| formula | symmetry | functional | result |
|---|---|---|---|
| Hf3In | I4/mmm | r2SCAN | interband ε2 averaged over 800–2500 nm 38 |
| RbLiLu₂O₄ | Cmcm, no. 63 | HSE06 | calculated min. direct gap 5.28 eV; calculated energy gap including spin-orbit interaction 5.25 eV; calculated lowest direct bandgap including spin-orbit interaction 5.27 eV |
| Sr₂MgGa₄Al₃ | P-4m2, no. 115 | r2SCAN | magnitude of CQ(Mg) 4.56 MHz; highest zero-field quadrupole resonance frequency of the Mg nuclei 1.37 MHz |
| C₂₁H₁₂ClN₃O | P-1, no. 2 | r2SCAN+rVV10 | electron effective mass at 7° from the a axis 12 m₀; me* at 21° from the (010) plane normal 43 m₀ |